With DD-PBE0 on r2SCAN geometries, we obtain for one excess Ga atom in hydrogenated a-SiCN at 39 at.% H (averaged over the lowest-energy site in each cell) (remark: not checked against measurements; the glass is a bond-switching model) a charge-state transition level (+3/+1) referenced to the VBM of 0.73 eV and a charge-state transition level (+1/0) referenced to the VBM of 3.31 eV.

Calculations on Os replacing Zr in m-zirconia (lowest-energy configuration for each charge state) with DFT-HSE06 (remark: not checked against measurements) yield a charge-state transition level (0/−1) referenced to the VBM of 3.56 eV, a pressure coefficient of ε(0/-1) − E_V of 7 meV/GPa and a linear pressure coefficient of E_CBM − ε(0/-1) of -10 meV/GPa.

Calculations on interstitial W in HfZrO4 (Cmmm) with DFT-HSE06 (remark: a lower state may be missing; spin-orbit coupling matters here, and is left out; less sure for a partly filled d or f shell; a charge may not be stable; the host's gap may be too narrow; this method missed its lab check) yield a charge-state transition level (+5/+4) referenced to the VBM of 2.54 eV, a charge-state transition level (+5/+4) under the CBM of 2.78 eV, a charge-state transition level (+4/+3) referenced to the VBM of 2.94 eV, a charge-state transition level (+4/+3) under the CBM of 2.38 eV, a charge-state transition level (+3/+2) referenced to the VBM of 3.16 eV and a charge-state transition level (+3/+2) under the CBM of 2.15 eV.

Calculations on Ge replacing Zn in zinc telluride (F4̄3m) with G0W0 from r2SCAN + r2SCAN+rVV10 relaxation energies (remark: spin-orbit coupling matters here, and is left out; not converged with the cell's size; not checked against measurements) yield a charge-state transition level (+2/+1) referenced to the VBM of 0.60 eV and a charge-state transition level (+1/0) referenced to the VBM of 0.99 eV.

With dielectric-dependent range-separated hybrid r2SCAN, we obtain for Ir on Pt's site in free-standing monolayer 1T-PtSe2 (remark: such values missed their lab check) a charge-state transition level (+1/0) referenced to the VBM of 0.14 eV, a charge-state transition level (+1/0) under the CBM of 2.34 eV, a CTL (+1/0) w.r.t. vacuum of -6.30 eV, a charge-state transition level (0/−1) referenced to the VBM of 0.98 eV, a charge-state transition level (0/−1) under the CBM of 1.49 eV and a CTL (0/-1) w.r.t. vacuum of -5.46 eV.

With DD-RSH-CAM, we obtain for Si replacing Ta in anosovite-type tantalum(V) nitride (occupying 8f with 6 N neighbours at an average 2.09 Å) (remark: this method missed its lab check) a charge-state transition level (+3/−1) referenced to the VBM of 1.23 eV and a charge-state transition level (+3/−1) under the CBM of 1.07 eV.

Calculations on Ag adsorbed on free-standing single-layer 2H-MoSe₂ with r2SCAN+rVV10 (remark: such values missed their lab check) yield a charge-state transition level (+1/0) referenced to the VBM of 0.71 eV, a charge-state transition level (+1/0) under the CBM of 0.86 eV, a CTL (+1/0) w.r.t. vacuum of -4.87 eV, a charge-state transition level (0/−1) referenced to the VBM of 1.79 eV, a charge-state transition level (0/−1) under the CBM of -0.22 eV and a CTL (0/-1) w.r.t. vacuum of -3.79 eV.

With G0W0 from r2SCAN + r2SCAN relaxation energies, we obtain for Ru in an interstitial position in wurtzite gallium nitride (P6₃mc) (remark: a lower state may be missing; less sure for a partly filled d or f shell; a charge may not be stable; an unsure finite-size correction; the host's gap may be too narrow; not converged with the cell's size; not checked against measurements) a charge-state transition level (+3/+2) referenced to the VBM of 0.16 eV.

Calculations on Sb_Se point defect in suspended monolayer InSe with dielectric-dependent range-separated hybrid r2SCAN (remark: such values missed their lab check) yield a charge-state transition level (+1/0) referenced to the VBM of 0.44 eV, a charge-state transition level (+1/0) under the CBM of 2.73 eV, a CTL (+1/0) w.r.t. vacuum of -6.50 eV, a charge-state transition level (0/−1) referenced to the VBM of 1.53 eV, a charge-state transition level (0/−1) under the CBM of 1.64 eV and a CTL (0/-1) w.r.t. vacuum of -5.41 eV.

With DD-r2SCAN, we obtain for Ti in an interstitial position in monoclinic hafnium oxide (M_tot = 0 μ_B at q = +2, M_tot = 1 μ_B at q = +1) (remark: the spin is unsure; a lower electronic state was found) a charge-state transition level (+2/+1) referenced to the VBM of 4.61 eV and a charge-state transition level (+2/+1) under the CBM of 1.97 eV.

Calculations on one excess Ru atom in hydrogenated a-SiCN at 39 at.% H (averaged over the lowest-energy site in each cell) with PBEsol on r2SCAN geometries (remark: not checked against measurements; the glass is a bond-switching model; charge or spin leaves the guest in some cells; an electronic state is unsure; inside a band) yield a charge-state transition level (+3/+2) referenced to the VBM of -1.24 eV.

Calculations on La replacing Y in YAl₃N₄ (Cm) (chemically ordered alloy) with DD-RSH-CAM (remark: less sure for a partly filled d or f shell) yield a charge-state transition level (+1/0) referenced to the VBM of 1.00 eV and a charge-state transition level (+1/0) under the CBM of 3.27 eV.

Calculations on N_S defect in a free-standing 2H-MoS₂ monolayer with rev-vdW-DF2 (remark: such values missed their lab check) yield a charge-state transition level (+1/0) referenced to the VBM of -0.10 eV, a charge-state transition level (+1/0) under the CBM of 1.83 eV, a CTL (+1/0) w.r.t. vacuum of -6.26 eV, a charge-state transition level (0/−1) referenced to the VBM of 0.88 eV, a charge-state transition level (0/−1) under the CBM of 0.85 eV and a CTL (0/-1) w.r.t. vacuum of -5.28 eV.

With DD-r2SCAN, we obtain for a vacant O site in θ-alumina (lowest-energy configuration for each charge state) (remark: not checked against measurements) a charge-state transition level (0/−1) referenced to the VBM of 7.83 eV, a pressure coefficient of ε(0/-1) − E_V of 17 meV/GPa and a linear pressure coefficient of E_CBM − ε(0/-1) of 29 meV/GPa.

With HISS, we obtain for F replacing C in 4H-silicon carbide (C_h site, net magnetic moment 1 μB at q = 0 and 0 μB at q = -1, not the lowest-energy form but a metastable one at q = 0) (remark: this method missed its lab check) a charge-state transition level (0/−1) referenced to the VBM of 3.35 eV and a charge-state transition level (0/−1) under the CBM of 0.33 eV.

With DFT-r2SCAN, we obtain for N on O's site next to N on O's site in bixbyite In2O3 (Ia-3) (in its lowest form at each charge) (remark: one charge would lose its carrier to a band; not checked against measurements) a charge-state transition level (+2/+1) referenced to the VBM of 1.78 eV, a pressure coefficient of ε(+2/+1) − E_V of -22 meV/GPa and a linear pressure coefficient of E_CBM − ε(+2/+1) of 56 meV/GPa.

Calculations on Pd on Ga's site in beta-Ga2O3 (C2/m) (in its lowest form at each charge) with DFT-HSE06 (remark: not checked against measurements) yield a charge-state transition level (0/−1) referenced to the VBM of 3.13 eV, a pressure coefficient of ε(0/-1) − E_V of 30 meV/GPa and a linear pressure coefficient of E_CBM − ε(0/-1) of 17 meV/GPa.

Calculations on a pair made of a substitutional B impurity and a lattice vacancy in diamond cubic silicon (Fd3̄m) (lowest-energy configuration for each charge state) with DD-r2SCAN yield a charge-state transition level (+1/0) referenced to the VBM of 0.21 eV, a pressure coefficient of ε(+1/0) − E_V of -31 meV/GPa and a linear pressure coefficient of E_CBM − ε(+1/0) of 14 meV/GPa.

With DFT-r2SCAN, we obtain for an added Cu atom in a-Na₂Si₂O₅ (averaged over the lowest-energy site in each cell) (remark: not checked against measurements; a learned potential made the glass) a charge-state transition level (+2/+1) referenced to the VBM of 0.93 eV and a charge-state transition level (+1/−1) referenced to the VBM of 3.42 eV.

With DFT-HSE06, we obtain for N occupying the oxygen site in amorphous 2:2:1 In-Ga-Zn oxide (3-fold O site, pre-defect distances 1.83/1.99 Å to Ga and 2.14 Å to In) (remark: a learned potential made the glass; not checked against measurements, and a related check on crystals missed; one site in one model) a charge-state transition level (+1/−1) referenced to the VBM of 1.46 eV.

Calculations on Na in an interstitial position in tetragonal lead titanate (P4mm) with HSE06 + a hydrogenic model with r2SCAN's band mass (remark: a lower state may be missing; the host's gap is unsure; this method missed its lab check) yield a charge-state transition level (+1/0) referenced to the VBM of 3.14 eV and a charge-state transition level (+1/0) under the CBM of 0.01 eV.

Calculations on F in an interstitial position in normal spinel magnesium aluminate with DD-RSH-CAM (remark: a lower state may be missing; the host's gap may be too wide; the guest may have taken a host atom's site; this method missed its lab check) yield a charge-state transition level (+1/−1) referenced to the VBM of 4.18 eV and a charge-state transition level (+1/−1) under the CBM of 5.05 eV.

With DFT-HSE06, we obtain for Re replacing Ta in B-tantalum pentoxide (remark: spin-orbit coupling matters here, and is left out; less sure for a partly filled d or f shell; the host's gap is unsure) a charge-state transition level (+2/+1) referenced to the VBM of 2.44 eV, a charge-state transition level (+2/+1) under the CBM of 2.32 eV, a charge-state transition level (−1/−2) referenced to the VBM of 4.34 eV and a charge-state transition level (−1/−2) under the CBM of 0.42 eV.

Calculations on Mn in an interstitial position in zinc-blende SiGe (F4̄3m) (alloy with ordered site occupancies, energetically preferred defect structure taken separately for each charge) with DFT-HSE06 (remark: not checked against measurements) yield a charge-state transition level (+2/+1) referenced to the VBM of 0.38 eV, a pressure coefficient of ε(+2/+1) − E_V of -27 meV/GPa and a linear pressure coefficient of E_CBM − ε(+2/+1) of 9 meV/GPa.